DFT results

## GaP:Sn (F-43m, [Sn] = 1.5×10²¹ cm⁻³, 6.25% of the Ga sublattice), periodic array of neutral dopants, at the undoped r2SCAN lattice, no spin-orbit coupling
r²SCAN results
remark: not checked against measurements; the sampled k-points may miss some valleys
Fermi level above the conduction band edge: 0.294 eV

## HfSiO4 in the amorphous state, reaction Si-O + NH3 → Si-NH2 + H-O of one molecule with one Si-O bond, at one 1.59 Å bond picked for a low transition state, with the attacked Si bonded to 4 O, and the leaving O to 1 Si and 1 Hf at an angle of 117° to the bond
r²SCAN+rVV10 results
remark: this method missed its lab check on reaction energies; a learned potential made the glass; other bonds change too; the search is unsure in glasses with a metal; the attacked bond doesn't fully break
free energy of reaction (each gas at 1 bar, 25 °C): 0.25 eV
free energy of reaction (each gas at 1 bar, 400 °C): 0.89 eV
free energy of reaction (each gas at 1 bar, 900 °C): 1.71 eV

## TiCo (Pm-3m), C at a vacancy trap on the Ti sublattice, C next to 2 Co and 4 Ti, one Co atom moved from its own site to a site of Ti
r²SCAN+rVV10 on rescaled r²SCAN geometries results
remark: not checked against measurements; run without spin, though r2SCAN and PBEsol would make the crystal ferromagnetic; the whole cell distorts, so it may depend much on the cell's size; the whole cell distorts around the lone vacancy, so it may depend much on the cell's size; a site further from the vacancy may bind it more; the lone vacancy reconstructs, with one Co atom moved from its own site to a site of Ti
binding energy of interstitial C to the vacancy (positive if they attract, without zero-point energy): -0.12 eV
binding energy of interstitial C to the vacancy (positive if they attract, with zero-point energy from r2SCAN): -0.12 eV

## m-HfO2, nitrogen–titanium defect pair (N_i–Ti_Hf), charge +2, spin 1/2, about C1 symmetry, nucleus: O with 1 N at 1.35 Å, 1 Ti at 2.18 Å and 2 Hf at 2.30 to 2.43 Å, 1.35 Å from the atom with the most spin
HSE06 results
isotropic ¹⁷O hyperfine coupling a: -16.6 MHz
axial ¹⁷O hyperfine coupling b (A∥ = a + 2b): -25.7 MHz
quadrupole coupling eQVzz/h of ¹⁷O: -11.2 MHz
field-gradient asymmetry η: 0.25
net spin on the atom (in its Voronoi cell): 0.134 electrons
net s spin on the atom (in its PAW sphere): 0.002 electrons

## indium gallium oxide (amorphous, 1 In per 5 Ga), O atom (bonded to 3 Ga at 1.82 to 1.89 Å), defect-free, quenched sample 6
LAK on r²SCAN geometries results
remark: such values missed their lab check; a learned potential made the glass
quadrupole coupling C_Q of ¹⁷O: 4.83 MHz

## amorphous Ga-Zn oxide (Ga:Zn = 1:2), Zn atom (bonded to 4 O; 3.31 Å from the defect) at interstitial H (charge +1; as a hydroxyl; nearest metals Ga at 2.5 Å, Zn at 2.5 Å, Zn at 2.8 Å, Ga at 3.0 Å and Zn at 3.3 Å)
LAK on r²SCAN geometries results
remark: such values missed their lab check; a learned potential made the glass; includes a lasting rearrangement of the glass
quadrupole coupling C_Q of ⁶⁷Zn: -10.7 MHz

## CH* -> C* + H* on Al-terminated NiAl(100)
rev-vdW-DF2 results
remark: this method missed its lab check
activation barrier from the adsorbed reactant: 1.45 eV

## AlTi (P4/mmm), substrate-free layer, 2.95 nm thick, parallel to the (110) plane, indices of the four-atom cell, 21 atomic layers, both faces Al-terminated, 300 K, current along [1-10], by projection on atomic spheres
r²SCAN results
remark: magnetic here, unlike the bulk, perhaps spuriously; functionals differ widely on its moments
share of the ballistic conductance carried by surface states (over 75% of their weight within 5 Å of the surface): 6 %